Calculated properties

Compound; Space group; Case; Theory; Result
Sr3CuRuO6; C2/c; -; PBEsol; E_form -2.06 eV per atom
ScAlSi2; P-3m1, #164; -; PBEsol+U; atomic volume 17.5 Å³ per atom
AuSnSb; P213, #198; -; WC; calculated E_g 0.00 eV
V5Mo4; P-3m1; on the lattice of Nb5Mo4; HSE06; calculated E_g 0.00 eV
CoAgSn6; R-3, #148; -; r2SCAN; atomic volume 24.3 Å³ per atom
PbCdSn2SeS3; Cm; -; HSE06; calculated E_g 0.78 eV
IrPd2NiSi4; Pm, #6; -; r2SCAN; E_form -0.55 eV per atom
WMo2S2Se4; Cm, #8; -; HSE06+D3(BJ); calculated smallest direct gap 1.861 eV
CaZrO3; Cmcm, #63; -; rigid-ion Morse (force field); highest zone-center phonon frequency of the computed cell 931.8 cm⁻¹
Sr2SnI6; R-3m, #166; at 2 GPa; HSE06+D3; calculated E_g 2.44 eV
Fe4IrAl5; P4/mmm, #123; -; PBEsol+SOC; "average DOS within approximately ±0.2 eV of the Fermi level 0.871 states/eV per atom; maximum local spin moment 0.762 Bohr magnetons; largest orbital moment magnitude on any atom 0.051 Bohr magnetons"
Hg2Cd2STe3; Pmmm; -; GAM; calculated E_g 0.00 eV